First-principles data

Within PET-OMat-S (machine-learned potential), Fe9Mo3Co2 (space group Amm2) (at 5 GPa) is found to have a volume of 11.9 Å³/atom. Within SevenNet-l3i5 (machine-learned potential), Zr4Pd5In (space group P4/mmm) is found to have a volume of 19.0 Å³/atom.